DFT results

## Ge2 O5 Y2 [P-3m1]
PBEsol results
hole mass (harmonic mean over directions): 1.660 m_e

## Ga1 In1 O3 [R3c]
HSE06@PBE results
calculated band gap: 3.31 eV
lab value: Ga1 In1 O3 (β-Ga2O3 type, C2/m): band gap = 3.3 eV (approximate)